First-principles data

Within HSE, Na3GaH6 (sodium gallium hydride) [Cc] is found to have a calculated band-gap energy of 4.77 eV.

the Ce-Pd-In compound CePdIn [P-62m] was studied in GGA-PBE, where its mass per unit volume equals 8.59 g/cm^3, its formation energy with respect to competing phases equals -53 meV atom⁻¹, its atomization energy per atom equals 4.19 eV/atom and its density of states at the Fermi level equals 1.90 per eV per atom. Experimentally, it has a density of 8.605 g/cm³ (Fe2P type).

Ba2BiTe (barium bismuth telluride) [I41/amd] was studied in r²SCAN+rVV10, where its magnetic moment equals 0.00 μB/atom.

LiLaIr2H6 (lithium lanthanum iridium hydride) [Fm-3m] was studied in r²SCAN, where its magnetic moment equals 0.00 μB/atom.

MnTa3O5 (manganese tantalum oxide) [P-1] was studied in r²SCAN+U, where its max. atomic moment equals 4.14 μB, its magnetization equals 0.00 T and its energy advantage of parallel spin alignment over the best alternative arrangement equals -12 meV per magnetic atom.

Within an optimally tuned hybrid (PBE-based), BaCd(CO3)2 [R-3c] is found to have an optimally tuned α_SR of 33.9 % and a Wannier spread Ω of the orbital used for tuning of 2.00 Å².

Lu3AuC [Pm-3m] was studied in r²SCAN, where its enthalpy of formation equals -0.59 eV/atom.

BaPdB2O5 [C2] was studied in r²SCAN, where its bulk modulus equals 51 GPa.